Simulation summary

HSE predicts that triclinic PtSi3P2 [P1, triclinic] has a computed least direct gap of 1.71 eV and a computed band gap with spin-orbit coupling of 1.00 eV.
r²SCAN gives monoclinic NiTa5 (310) [C2/m, monoclinic] (treated as non-magnetic) a work function of 4.65 eV.
r²SCAN+rVV10 gives ScOI [Pmmn] a volume of 23.0 Å³ per atom.
r²SCAN predicts that orthorhombic Sn3CoFe2 (010) [Cmmm, orthorhombic] has a surface energy of 0.97 J/m².